First-principles data

Compound; Symmetry; Functional; Result
SrCaFe₂O₅; Pna2₁, #33; HSE06 hybrid DFT; calculated least direct gap 3.33 eV
Nb₃O; R3̄c, #167; r2SCAN meta-GGA; "field gradient Vzz (Nb) 4.00 ×10²¹ V/m²; field gradient's asymmetry (Nb) 0.15; quadrupole coupling size (Nb) 31.0 MHz; highest NQR line (Nb) 5.16 MHz; field gradient Vzz (O) 0.01 ×10²¹ V/m²"
Rb₂Pt(OH)₆; P3̄, #147; HSE06 hybrid DFT; calculated band gap 4.66 eV
Cu2TeS; P-4m2; r2SCAN meta-GGA; states at Fermi level with spin-orbit coupling 0.57 per eV per atom
Ca₂YAg₂; P4/mbm, #127; r2SCAN meta-GGA; "elastic constant (C11) 68.2 GPa; elastic constant (C12) 30.1 GPa; elastic constant (C13) 34.8 GPa; elastic constant (C33) 51.6 GPa; elastic constant (C44) 25.6 GPa; elastic constant (C66) 18.9 GPa"
CeZnGe; P6₃/mmc, #194; r2SCAN meta-GGA; "colour CIELAB (L*) 75; colour CIELAB (a*) 2; colour CIELAB (b*) 1; colour CIELAB (C*) 3"
LaPtO₃; P2₁/m, #11; r2SCAN meta-GGA; "nearest neighbours (Pt–O) 1.96 Å; nearest neighbours (La–O) 2.41 Å"
CaMg₆Zr; P4/mmm, #123; r2SCAN meta-GGA; bulk modulus 41 GPa
MgBeTe2; I-42d; GW (G0W0 from r2SCAN); "calculated least direct gap 3.53 eV; quasiparticle weight at valence top 0.79; quasiparticle weight at conduction bottom 0.81; calculated band gap with spin-orbit coupling 3.28 eV; calculated least direct gap with spin-orbit coupling 3.28 eV"
rhombohedral PrZnPO; -; r2SCAN meta-GGA; "bulk over shear modulus 1.85; longitudinal sound speed 5.52 km/s; transverse sound speed 3.10 km/s; mean sound speed 3.45 km/s; Debye temperature 390 K; minimum lattice thermal conductivity 0.94 W/(m K)"
CaTa₃S₆; P6₃/mcm, #193; r2SCAN meta-GGA; volume 20.8 Å³ per atom
BaSrNI; R3̄m, #166; r2SCAN+rVV10; "quadrupole coupling size (Sr) 32.8 MHz; highest NQR line (Sr) 5.46 MHz; field gradient Vzz (N) 0.96 ×10²¹ V/m²; field gradient's asymmetry (N) 0.00; quadrupole coupling size (N) 0.472 MHz; highest NQR line (N) 0.354 MHz"